Within rev-vdW-DF2//r2SCAN+rVV10, the reaction O-H* + Ti(NMe2)4 → O-Ti(NMe2)3* + HNMe2 (Ti(NMe2)4 = tetrakis(dimethylamido)titanium) at a full inhibitor layer of bis(dimethylamino)dimethylsilane (bound by SiMe2(NMe2)2 + H* → SiC4H12N* + C2H7N; 2.1 per nm²) on amorphous SiO2 with 4.1 OH/nm² (1.45 nm² cell) (remark: not checked against measurements; one patch of a glass that a learned potential made; the slab has a lower form) is found to have a reaction energy (from the separated reactants to the adsorbed products) of -0.28 eV and a reaction energy (from the separated reactants to the separated products) of -0.42 eV.
Within r2SCAN+rVV10, a surface O atom (bonded to H and In, and to Al of the adsorbate; donating an H bond to O; 2.0 Å below the adsorbate-free surface's top heavy atom) beside the adsorbed product of the step O-H* + O-AlMe2* → (O)2AlMe* + CH4 (earlier: AlMe3 monomer binds at O-H and loses Me as CH4) on amorphous InGaZnO4 with 6.9 OH groups/nm² (coverage 0.86 per nm²) (remark: one small patch, and a learned potential made the glass; the surface is metastable, as it has a lower form; the product may have lower forms) is found to have a bond length O-H of 0.99 Å, a bond length O-In of 2.31 Å, a bond length O-Al (to the adsorbate) of 1.83 Å and a hydrogen-bond length from H to its acceptor (donated to O) of 1.71 Å.